Relaxed structures from a DFT study of a free-standing 0.37 nm thick (010) film of Ni2Si (Pnma); 2 atomic layers

They can include metastable forms, forms that only their symmetry keeps from distorting, and reference structures, such as a clean host or a free molecule. Many lattices were held, and may come from another functional.

A film (8 Ni and 4 Si atoms), relaxed in PBEsol:
12
Lattice="4.9354 0 0 0 7.0085 0 0 0 16.8" pbc="T T F"
Ni 3.703 0.742 7.247
Ni 1.235 2.763 7.247
Si 1.231 0.365 7.555
Si 3.699 3.14 7.555
Ni 0.002 5.252 7.678
Ni 2.469 5.26 7.678
Ni 2.466 1.748 9.122
Ni 4.934 1.756 9.122
Si 1.237 3.869 9.245
Si 3.704 6.644 9.245
Ni 3.7 4.246 9.553
Ni 1.232 6.267 9.553

A film (8 Ni and 4 Si atoms), relaxed in r2SCAN:
12
Lattice="4.9354 0 0 0 7.0085 0 0 0 16.8" pbc="T T F"
Ni 3.703 0.743 7.245
Ni 1.235 2.762 7.245
Si 1.231 0.361 7.554
Si 3.699 3.143 7.554
Ni 0.001 5.253 7.679
Ni 2.469 5.26 7.679
Ni 2.466 1.749 9.121
Ni 4.934 1.755 9.121
Si 1.237 3.866 9.246
Si 3.704 6.647 9.246
Ni 3.7 4.247 9.555
Ni 1.233 6.266 9.555
